CsRbAuP (space group P21/m), neutral P vacancy, 32-atom cell, from the pure elements
functional: r²SCAN+D4
remark: doubtful: it includes the strain energy of another functional's geometry
defect formation energy: 2.97 eV

tetragonal zirconium gold arsenide (Zr4AuAs) (space group P4/mcc, tetragonal), (101) surface plane, 4.2 Å thin film
functional: LDA
density of states within about 0.2 eV of the Fermi level: 1.163 states/eV per atom

ZnIn2VO6 (space group P1)
functional: PBEsol+U
largest spin moment on one atom: 1.014 μB

Sr2HgO2Br2 (space group C2/m), In substituting for Hg, 1 in 4
functional: HSE
theoretical widest gap near the Fermi level: 2.733 eV
theoretical gap between filled and empty levels: 0.970 eV
net spin moment of the cell: 1 μB
largest spin moment on one atom: 0.203 μB

orthorhombic Mg-Pd compound MgPd2 (space group Pnma, orthorhombic), (001) surface plane, 16.2 Å thin film
functional: GGA-PBEsol
surface energy: 1.59 J/m²

BaZnGa2Al (space group I-4m2), neutral Al interstitial, 25-atom cell
functional: r²SCAN
largest shift of a host atom: 2.674 Å

Ba2CN2Br2 (space group C2/m), (010) surface, 9.2 Å film
functional: r²SCAN
electron affinity: 1.30 eV

Ni-Sn-Bi compound NiSnBi, (11-20) slab, slab thickness of about 8 Å, indexed in the ordered cell, Sn atoms nearest the surface replaced with Sb
functional: HSE
remark: doubtful
density of states within about 0.2 eV of the Fermi level: 0.324 states/eV per atom

hexagonal Hf-Zn-Sn compound Hf6ZnSn2 (space group P-62m, hexagonal)
functional: optB86b-vdW
density of states within about 0.2 eV of the Fermi level: 0.814 states/eV per atom

monoclinic Bi3SbS2Te4 (space group Pm, monoclinic)
functional: HSE06+D3(BJ)
theoretical widest gap near the Fermi level: 0.769 eV
theoretical gap between filled and empty levels: 0.769 eV

TaCo5 (space group Cmmm), (100) surface, 7.1 Å film
functional: GGA-PBEsol
work function: 4.63 eV

CaSn2S5 (space group P-1), (110) surface, 7.7 Å film
functional: r²SCAN
surface energy: 0.25 J/m²